DFT results

When C substituting for O adjacent to Hf substituting for Zr in monoclinic ZrO2 [P21/c, #14] (charge +1, spin 1/2, on the O site with 3 Zr at a mean 2.09 Å, about C1 symmetry, nucleus: Zr with 7 O at 2.04 to 2.29 Å, 3.15 Å from the atom with the most spin) is calculated with DFT-HSE06 (remark: the isotropic part is numerically unsure by about 3 MHz; the isotropic part lacks core polarization), the principal ⁹¹Zr hyperfine value (smallest in size) is -14.1 MHz, the principal ⁹¹Zr hyperfine value (middle in size) is -14.7 MHz and the principal ⁹¹Zr hyperfine value (largest in size) is -20.6 MHz.
When a Ga atom (in C4H10GaO3; bonded to O and C, and to 2 O of the surface) of the adsorbed product of the step O-GaEt2* + O3 → O-GaEt(OOOEt)* (earlier: GaEt3 binds at O-H and loses Et as C2H6) on α-cristobalite SiO2(101) with 4.9 Q³ silanols/nm² (surface coverage 0.61 nm⁻²) is calculated with r2SCAN ΔSCF on r2SCAN+rVV10 geometries (remark: its lab check passed, but had no case like this; its calibration, in a metal, may not carry over; the product may have lower forms), the core-level Ga 2p3/2 binding energy (from the vacuum level of the adsorbate-free surface, calibrated to one measured line) is 1123.35 eV.
When an O vacancy near the interface of orthorhombic HfO2(100) on amorphous SiO2 (3.0 Å into the amorphous SiO2 from interface 1, at a site bonded to 2 Si) is calculated with DFT-HSE06 (remark: one site in one model; a metastable level; this method missed its lab check), the transition level above valence band of amorphous SiO2 (+1/0) is 2.35 eV and the transition level below conduction band of amorphous SiO2 (+1/0) is 5.12 eV.
We ran optB88-vdW//rev-vdW-DF2 on C6H8 (1,3-cyclohexadiene) adsorbed on Mo(110) precovered by 10.7 CO per nm² (1.12 nm² cell, chd: 1,3-cyclohexadiene) (remark: the same calculation in rev-vdW-DF2 missed its lab check on clean surfaces) and found that its adsorption energy (negative if bound) is -0.71 eV.
When the reaction Si-H + HBr → Si-Br + H2 of one molecule with one Si-H bond in hydrogenated silicon-rich silicon nitride (SRN, a-SiN:H, H atomic fraction 13%) represented by Si52N56H16 (at one 1.49 Å bond picked as typical, with the attacked Si bonded to 2 H and 2 N, and the leaving H to 1 Si, before the molecule comes) is calculated with r2SCAN+rVV10 (remark: the glass is a bond-switching model), the Bader charge of the attacked Si is 2.90 e and the Bader charge of the leaving H is -0.68 e.
When the product complex of the gas-phase abstraction Ni(tmeda)Cl2 + F → Ni(CH3N(CH2)CH2CH2N(CH3)CH3)Cl2 + HF (doublet; tmeda: tetramethylethylenediamine) is calculated with PBE0-D3(BJ)//ωB97X-D3(BJ) (remark: not checked against measurements; spin-contaminated), the enthalpy at 298 K relative to the separated reactants is -267.5 kJ/mol.
We ran DFT-HSE06 on C on In's site in zinc-blende InP [F-43m] (remark: unreliable, as a larger cell changes the relaxation energy greatly; this method missed its lab check on levels) and found that its relaxation energy (hole capture at charge 0) is 0.43 eV.
When an isolated slab with 5 metal-atom layers built from bulk P21/c HfO2 in the (111) orientation (3 HCl adsorbed on each surface per 49 Å² cell) is calculated with r2SCAN+rVV10 (remark: not checked against measurements), the mean cation Bader charge in cation layer 1 (counted from the surface, mean of both faces) is 2.63 e, the mean cation Bader charge in cation layer 2 (counted from the surface, mean of both faces) is 2.65 e and the mean cation Bader charge in cation layer 3 (counted from the surface, mean of both faces) is 2.66 e.
We ran rev-vdW-DF2 on an ordered monolayer of the carboxylic acid C12H22O2 (R-COOH → RCOO* + H*, R = undec-10-enyl, H* on a surface anion) on bare GaN(10-10) (2.43 molecules per nm², 2 per cell) (remark: not checked against measurements) and found that its reaction energy per molecule (from the uncoated surface and the gas, negative if favourable) is -4.11 eV and its reaction energy per area (from the uncoated surface and the gas, negative if favourable) is -10.0 eV/nm².
We ran PW6B95-D3(BJ)//ωB97X-D3(BJ) on the gas-phase reaction Ti(CH3O)3Cl + CH3OH → Ti(CH3O)4 + HCl (remark: the same calculation in ωB97M-V missed its lab check on transition metals' reaction enthalpies) and found that its reaction enthalpy at 298 K is 34.2 kJ/mol.
When the reaction Ru(dmpd)2* → Ru(CH3C(CH)CHC(CH2)CH3)(dmpd)* + H* on Ru(0001) precovered with 0.6 dmpd per nm² (1.59 nm² cell, dmpd: 2,4-dimethylpentadienyl) is calculated with optB88-vdW//rev-vdW-DF2 (remark: the same calculation in rev-vdW-DF2 missed its lab check on clean surfaces' barriers), the activation barrier from the adsorbed reactant is 0.26 eV and the energy of the transition state less that on the clean surface, both relative to the gas is 0.12 eV.
When the band of the C-H stretch of CH2 bonded to C and N (the higher in wavenumber of 2 such; 3 modes per cell) at the reacting site after the step N-H* + Hf(NEtMe)4 → N-Hf(NEtMe)3* + HNEtMe on (NH2 + H)/Si(100)-(2×1) with one pair on every dimer and all pairs oriented alike along the row (1.2 nm² supercell) is calculated with rev-vdW-DF2 (remark: the product may have lower forms), the mean length of the stretching bonds is 1.107 Å.
When monoclinic (P21/c) ZrO2 with Mg on 3.12% of the cation sites and W on 3.12% of the cation sites (stress-free, one quasi-random Zr30MgWO64 cell) is calculated with DFT-r2SCAN (remark: not checked against measurements), the energy relative to the polar Pca21 phase is -48.2 meV per formula unit.
We ran DFT-r2SCAN on an O atom (bonded to 1 In and 2 Ga; 3.05 Å from the defect) at an O vacancy (charge +2; the missing O was bonded to 2 In, 1 Ga and 1 Zn; nearest metals In at 2.5 Å, Zn at 2.5 Å, In at 2.6 Å, Ga at 3.1 Å and Ga at 3.1 Å) in amorphous phase of In-Ga-Zn-O with 3:2:1 cation stoichiometry (remark: not checked against measurements; a learned potential made the glass; without the cell's charged background, about 0.2 eV higher per unit of positive charge; with the core hole its sign may differ) and found that its initial-state O 1s binding-energy shift (relative to its element's mean in the defect-free film) is -0.38 eV and its initial-state O 1s binding-energy shift (relative to the same atom without the defect) is -0.27 eV.
When an O atom (bonded to 4 In at 2.03 to 2.48 Å) in amorphous phase of In-Ga-Zn-O with 10:1:1 cation stoichiometry (defect-free quenched configuration #6) is calculated with LAK on r2SCAN geometries (remark: such values missed their lab check; a learned potential made the glass), the quadrupole coupling C_Q of ¹⁷O is 1.98 MHz.
When a Pb adatom on W(100) is calculated with RPBE (remark: the same calculation in r2SCAN+rVV10 missed its lab check on metal adatoms), the adsorption energy from the free atom (negative if bound) is -3.888 eV.
We ran r2SCAN+rVV10 on a gain peak (mostly the bend of NH bonded to two Si) in the infrared difference spectrum (after less before, reacting groups only, field normal to the surface, 20 cm-1 line width) of the step N-H* + SiMe3(NMe2) → N-SiMe3* + HNMe2 on β-Si3N4(10-10) with 4.5 NH2/nm² and 4.5 NH/nm² (1.3 nm² supercell) (remark: such values missed their lab check in r2SCAN+rVV10; the product may have lower forms) and found that its harmonic wavenumber is 1280 cm-1.
We ran DFT-r2SCAN on a C dangling bond (backed by three Si) with added NH2 near the interface of SiO2 on the polar faces of 4H-SiC (1.0 Å into the 4H-SiC from interface 2, the C face, (000-1), of 4H-SiC against SiO2) (remark: one site in one model; shallow levels aren't counted; a lower structure may be missing; its depth differs with its charge) and found that its stable charge with the Fermi level at the VBM of 4H-SiC is 1 e and its stable charge with the Fermi level at the CBM of 4H-SiC is 0.00 e.
When a regular Si-Si bond with added NH near the interface of SiO2 on Si0.75Ge0.25(001) strained to Si (in the Si0.75Ge0.25, 1.6 Å away from interface 1) is calculated with DFT-HSE06 (remark: one site in one model; a lower structure may be missing; not checked against measurements), the passivation reaction energy (negative if exothermic) exchanging atoms with N2 molecules and H2 molecules (Fermi level at mid-gap of Si0.75Ge0.25) is -1.18 eV and the passivation reaction energy (negative if exothermic) from NH3, releasing H2 (Fermi level at mid-gap of Si0.75Ge0.25) is -0.07 eV.
When Cl GB diffusion in fcc Cu (along the Σ3(112)[1-10] STGB) is calculated with DFT-r2SCAN (remark: this method missed its lab check; may depend on the cell's width), the migration barrier of the pair of substitutional Cl and a vacancy on Cu sites (along [1-10]) is 0.80 eV.
When MgZnO2:In (space group Pmc2₁) with In substituting 6.25% of Zn, [In_Zn] = 1.3×10²¹ cm⁻³ (ordered alloy, neutral dopants in a periodic supercell, undoped r2SCAN lattice parameters, without SOC) is calculated with DFT-r2SCAN (remark: the same calculation in HSE06 missed its lab check), the calculated change in the band gap on doping (between the host-like band edges) is -0.190 eV.
We ran PBEsol on HSE06 geometries on Sn substituting for Ga adjacent to Zn substituting for Ga in β-Ga2O3 [C2/m, #12] (charge +1, spin 1/2, on the Ga site with 4 O at a mean 1.84 Å and the Ga site with 6 O at a mean 2.00 Å, about Cs symmetry, nucleus: Sn with 6 O at 2.01 to 2.10 Å, part of the defect, 3.73 Å from the atom with the most spin) (remark: the isotropic part lacks core polarization) and found that its isotropic ¹¹⁹Sn hyperfine coupling a is 11.2 MHz and its axial ¹¹⁹Sn hyperfine coupling b (A∥ = a + 2b) is -0.07 MHz.
We ran PBEsol on r2SCAN+rVV10 geometries on a shorted capacitor of polar (Pca21) ZrO2 (111) between Ru(0001) electrodes (6 cation planes thick, hcp Ru strained to fit the film, abrupt single-domain model, polarization counted from cubic fluorite, with 1 O removed for each outermost cation at its top interface, polarized toward the top interface) (remark: not checked against measurements) and found that its out-of-plane electric field in the film (negative if it opposes the polarization) is -1.8 MV/cm.
We ran transition-state theory on RPBE on a single Cu adatom at a close-packed step of Ni(100) (remark: the same calculation in r2SCAN+rVV10 missed its lab check on barriers; the prefactor is assumed, and may be tenfold off) and found that its rate per path of descending the step by exchange (25 °C) is 0.00045 s⁻¹, its rate per path of descending the step by exchange (100 °C) is 0.69 s⁻¹, its rate per path of descending the step by exchange (250 °C) is 2900 s⁻¹ and its rate per path of descending the step by exchange (400 °C) is 300000 s⁻¹.